Calculated properties

Task: estimate the DFT (r2SCAN) result for a (100) slab of CuRh2S2Se2 (No. 216).
Answer: E_ads of N2 (r2SCAN) -0.26 eV

Task: estimate the r2SCAN+U result for the lithium nickel oxide Li2Ni31O32 (No. 166).
Answer: elastic shear modulus 100 GPa and elastic modulus 258 GPa

Q: What does DFT (r2SCAN) give for NiScTe2 (Pmna)?
A: The ΔHf is -0.9 eV/atom.

Task: estimate the band alignment in G0W0 (on r2SCAN's bands) result for a (010) slab of Ba3LaLiO8Te (No. 63) (remark: the crystal distorts in a learned potential).
Answer: quasiparticle ionisation energy (IE) from G_0W_0 5.46 eV and electron affinity from one-shot GW 0.55 eV

Q: What does DFT (r2SCAN) give for Ta2N3 (P-4m2)?
A: The ΔHf is -1.2 eV/atom.

Q: What does DFT (r2SCAN) give for HoRhBi intermetallic (No. 189) (face: (0 0 1))?
A: The surface energy weighted by Wulff facet area fractions is 0.87 J/m^2, the surface area fraction of the dominant form on the equilibrium crystal shape is 77 %, the flatness of the equilibrium crystal shape is 1.11, the equilibrium crystal shape (ECS) elongation is 1, the equilibrium crystal shape (ECS) sphericity Ψ is 0.93 and the formation energy of a 5 nm nanoparticle is -0.684 eV/atom.

Q: What does the study of adsorption in HSE06 (starting from r2SCAN's structures) give for a (001) slab of magnesium ferrite (No. 91)?
A: The CH3 adsorption energy (HSE06) is 0.10 eV.

Q: What does DFT (r2SCAN) give for BCu11Hg6Sn5Te24Zn (No. 1)?
A: The K0 is 49 GPa.